Ir2AgAuSn8 in I4/mmm (+4.5% shear strain between [001] and [100]) was studied in PBEsol, where its lowest Γ-point phonon frequency excluding acoustic modes (imaginary reported as negative) equals 55.89 cm⁻¹.
Within r2SCAN, Zn2BeTe3 in P3m1, No. 156 (at 1 gigapascals) is found to have a lowest Γ-point phonon frequency excluding acoustic modes (imaginary reported as negative) of 41.02 cm⁻¹, an average electronic part of the relative permittivity of 7.491, a zero-frequency electronic refractive index (directional average) of 2.737 and a double refraction (n_e − n_o) of 0.018.